Calculated properties

Compound; System; Method; Remark; s-orbital spin population in the atom's PAW sphere [electrons]; p-projected spin density integrated over the atomic PAW sphere [electrons]
amorphous InGaZnO4 of low density (5.53 g/cm³); "O atom (neighbours Ga at 1.80 Å (which has 3 O), Zn at 1.98 Å (4 O), In at 2.20 Å (4 O); 2.89 Å from the defect) at an O vacancy holding one H (charge 0; as H on metal; the missing O was bonded to 1 In, 2 Ga and 1 Zn; nearest metals Ga at 1.8 Å, In at 2.5 Å, Ga at 2.6 Å, Zn at 2.6 Å and Zn at 3.3 Å)"; LAK on r2SCAN geometries; "a learned potential made the glass; it may ionize in a larger cell; this form is never the stable one in HSE06"; 0.005; 0.050